## ordered YTe0.5S0.5 (space group R3m)
GGA-PBEsol results
remark: without LO-TO splitting
highest zone-center phonon: 314 cm-1

## AgCo7 (space group P-6m2)
SevenNet-l3i5 (machine-learned potential) results
remark: without LO-TO splitting
highest zone-center phonon: 259 cm-1